DFT results

Sc₂Si₂O₇ (111) with an Ag (111) overlayer by r2SCAN+rVV10 with HSE06 band edges -> electron Schottky barrier 2.24 eV
NiSi₂ contact to In₂AsP (110) by r2SCAN with HSE06 band edges (remark: this method failed a lab check: a barrier's change between two contacts on one III–V crystal; this method failed a lab check: a barrier's change between two nitrides or other such compounds on Si or Ge) -> electron Schottky barrier -0.0975 eV, hole Schottky barrier 0.848 eV
P4/mmm Sr₂Nb₅O₉ (001)/Pnma SrHfO₃ (010) interface by r2SCAN+rVV10 with HSE06 band edges (remark: this method failed a lab check: a barrier's change between two metals on one substrate) -> electron Schottky barrier 1.07 eV, hole Schottky barrier 4.67 eV
P4₂/mnm IrO₂ (100)/P4₂/mnm GeO₂ (110) interface, fit 3 by r2SCAN+rVV10 with HSE06 band edges (remark: this method failed a lab check: a barrier's change between two metals on one substrate) -> electron Schottky barrier 0.207 eV, hole Schottky barrier 3.54 eV
Pm3̄n Nb₃Ge (100)/P6₃/mmc BN (0001) interface, fit 2 by r2SCAN+rVV10 with HSE06 band edges (remark: this method failed a lab check: a barrier's change between two metals on one substrate) -> electron Schottky barrier 1.56 eV, hole Schottky barrier 3.96 eV
P6₃/mmc NiSb (101̄1)/Fm3̄m SrS (100) interface by r2SCAN+rVV10 with HSE06 band edges (remark: this method failed a lab check: a barrier's change between two metals on one substrate) -> electron Schottky barrier 1.39 eV, hole Schottky barrier 2.02 eV
I4₁/amd Sn (110)/Pmn2₁ Cu₃PSe₄ (110) interface by r2SCAN+rVV10 with HSE06 band edges (remark: this method failed a lab check: a barrier's change between two metals on one substrate) -> electron Schottky barrier 0.568 eV, hole Schottky barrier 0.504 eV
Pd(001) on KBr(110) (rock salt structure) by r2SCAN+rVV10 with HSE06 band edges -> electron Schottky barrier 2.35 eV
Fm-3m Pt(100) on P-1 HfZrO4(101) [baddeleyite (-101)] by r2SCAN+rVV10 with HSE06 band edges (remark: this method failed a lab check: a barrier's change between two metals on one substrate) -> electron Schottky barrier 2.71 eV, hole Schottky barrier 2.66 eV
P6̄m2 ZrTe (112̄0)/P2₁/c HfO₂ (101̄) interface by r2SCAN+rVV10 with HSE06 band edges (remark: this method failed a lab check: a barrier's change between two metals on one substrate) -> electron Schottky barrier 1.44 eV, hole Schottky barrier 4.23 eV
CoSi₂ contact to BeTe (001) by r2SCAN with HSE06 band edges (remark: this method failed a lab check: a barrier's change between two contacts on one III–V crystal; this method failed a lab check: a barrier's change between two nitrides or other such compounds on Si or Ge) -> electron Schottky barrier 2.16 eV, hole Schottky barrier 0.245 eV
P63/mmc ZrNi3(10-10) on P21/c HfO2(10-1) by r2SCAN+rVV10 with HSE06 band edges (remark: this method failed a lab check: a barrier's change between two metals on one substrate) -> electron Schottky barrier 1.59 eV, hole Schottky barrier 4.08 eV